According to OFR2, Ba3RuFe2S9 in P-3m1 has a magnetic moment of 0.70 μ_B/atom. According to B1WC, monoclinic TaNb₂Se₆H₃ in Cm, #8 (Cm site ordering, fraction of unlike pairs = 33%) has a computed band gap of 2.28 eV. At the PET-MAD-S 1.6 (machine-learned potential) level, hexagonal Mg₃Y₃RhAgAu in P6̄, #174 shows an average volume per atom of 22.5 Å³ per atom. According to PET-OMAD-S (machine-learned potential), trigonal Cd₂Al₃ in P3̄m1, #164 has a stiffness matrix element C11 of 64.28 GPa, a stiffness matrix element C12 of 64.97 GPa, a stiffness matrix element C13 of 45.38 GPa, a stiffness matrix element C33 of 75.17 GPa and a stiffness matrix element C44 of 1.58 GPa. At the DFT-r2SCAN level, tetragonal HfTiZr₄Sn₄ in P4/m, #83 shows a heat of formation of -0.50 eV per atom. According to PET-OMat-S (machine-learned potential), TaZrCo4Mo2 in P-4m2 has a bulk elastic modulus of 174 GPa. At the DFT (LDA) level, rhombohedral RbAgF₆ in R3̄, #148 shows a computed band gap of 1.73 eV. According to DFT-PBEsol, monoclinic MgCdAgInS₄ in Cm, #8 ([001], [010] shear strain component = +3.6%) has a photon energy at which the absorption coefficient reaches 10 μm⁻¹ of 2.808 eV, a reflectance R at λ = 589 nm of 21.14 %, a real refractive index (589 nm) of 2.672, a k (589 nm) of 0.265, a real refractive index (193 nm) of 2.322 and a k (193 nm) of 1.652. At the DFT-r2SCAN level, WMn2Ge in P4/mmm (+0.75% biaxial strain in the (001) plane) shows a unit-cell parameter a of 2.998 Å, a c of 5.647 Å, a theoretical density of 11.99 g cm⁻³, an average nearest-neighbor distance of 2.542 Å, a min. Mn–1NN distance of 2.537 Å and a d_max from Mn to its first coordination shell of 2.998 Å. At the DFT-PBEsol level, BaPdPO6 in P312 shows a stiffness matrix element C44 of 37.54 GPa, a ν_VRH of 0.322, a polycrystalline P-wave velocity of 5.881 km s⁻¹, a polycrystalline transverse sound velocity of 3.014 km s⁻¹ and a Debye characteristic temperature from elastic data of 423.6 K. At the AM05 level, MoGa12 in Im-3 shows a heat of formation of -0.09 eV per atom. At the rev-vdW-DF2 level, tetragonal SeO₃ in P4̄2₁c, #114 shows a median energy of optical excitations of 6.772 eV. At the SevenNet-0 (machine-learned potential) level, rhombohedral Y₂Hf₂Rh₃ in R3̄m, #166 shows a lowest Γ-point phonon frequency excluding acoustic modes (imaginary reported as negative) of 71.42 cm-1. At the DFT-PBEsol level, tetragonal NbNi₈ in I4/mmm, #139 (+0.75% equibiaxial strain in (100)) shows a c of 3.569 Å, a theoretical density of 9.337 g cm⁻³, an average nearest-neighbor distance of 2.455 Å, a min. Nb–1NN distance of 2.504 Å, a d_max from Nb to its first coordination shell of 2.536 Å and a lattice strain perpendicular to the (100) planes of -0.579 %. At the GLLB-SC level, trigonal BaPb₂Te₃ in P3̄m1, #164 (+0.5% equibiaxial strain in (0001)) shows a computed band gap of 2.30 eV. According to DFT-r2SCAN, trigonal BaSrCo₄O₈ in P3̄, #147 (+3% [0001] uniaxial strain, lateral dimensions fixed) has a magnetic moment of 0.00 μ_B/atom. At the HSE06+BSE level, trigonal CaTlO₆I in P312, #149 (in the BaTlO₆I lattice) shows an Eb^exc of the direct-exciton ground state of 0.741 eV. According to optB88-vdW, NbMo2Pt2Ga6 in Cm (remark: doubtful: it includes the strain energy of another functional's geometry) has a heat of formation of -0.16 eV per atom. According to r2SCAN-L, orthorhombic Nb₆Mg₃Ag in Amm2, #38 (in the Nb₆AgHg₃ lattice) has a D(E) averaged from about 0.2 eV below to about 0.2 eV above EF of 0.750 states/eV per atom. At the rVV10 level, WSTe in Cm shows an average volume per atom of 22.7 Å³ per atom. At the PET-OMat-S (machine-learned potential) level, Zr3SiN in Cmcm shows a Voigt–Reuss–Hill shear modulus of 86.24 GPa, an isotropic Young's modulus in the Voigt–Reuss–Hill (VRH) scheme of 218.2 GPa, a ν_VRH of 0.265, a polycrystalline P-wave velocity of 6.530 km s⁻¹, a polycrystalline transverse sound velocity of 3.693 km s⁻¹ and a Debye characteristic temperature from elastic data of 479.5 K. At the HSE06+D3 level, LaFBr2 in R3m (on the lattice of LaFI2) shows a harmonic mean of the directional hole effective masses of 2.260 m₀. At the MGGAC level, Mg2CdSn3O6 in Cm shows an average electron effective mass of 0.30 m₀. At the vdW-DF-cx level, cubic CoIn in Pm3̄m, #221 shows a D(E) averaged from about 0.2 eV below to about 0.2 eV above EF of 0.704 states/eV per atom, a mean Fermi speed of 3.204 10⁵ m/s, a spin polarisation of the electronic states near the Fermi level of 32.15 %, a Voigt–Reuss–Hill shear modulus of 53.01 GPa, an isotropic Young's modulus in the Voigt–Reuss–Hill (VRH) scheme of 142.0 GPa and a stiffness matrix element C11 of 178.8 GPa.